First-principles data

crystal  symmetry  case  method  E_vac − E_CBM [eV]
Ga2AlSbAs2(11-20)  P3m1  t_film = 8.2 Å  PBEsol  4.1
rubidium silver hafnium telluride RbAgHfTe3  P2_1/m  (010) surface plane, t_film = 4.2 Å  PBE  3.7
Al3PN2  Cmc21  (110) surface, 15.1 Å film  HSE06  2.9
beryllium cadmium tin phosphide BeCdSn2P4  I-4  (100) surface plane, t_film = 5.7 Å  r2SCAN  3.6
Ag2Se  Cmcm  (100) surface, 9.0 Å film  RPBE  4.3
indium aluminum phosphide In2AlP3  Cc  (010) surface plane, t_film = 10.5 Å  PBEsol+D3(BJ)  3.9
ZrHfSe4  I-4m2  (100) surface, 5.3 Å film  HSE06  4.8
iridium cobalt silicide IrCoSi2  P2_1  (100) surface plane, t_film = 4.6 Å  revPBE  4.5